Simulation summary

Crystal, Symmetry, System, Method, Result
ZrNb3Al2C2, P3m1, "(11-20)-oriented surface, 7.8 Å thick film", PBEsol, average DOS within approximately ±0.2 eV of the Fermi level 0.598 states/eV per atom
Ba2TlPCl2, P-6m2, -, PBE0@PBE, theoretical electronic band gap 2.01 eV
MnFe2Ga, Immm, -, r²SCAN, magnetization M 1.73 μB/atom
In3Ga3SeTe5, Cm, "sheet, 2 layers", LDA, "theoretical direct gap Eg,dir 1.214 eV"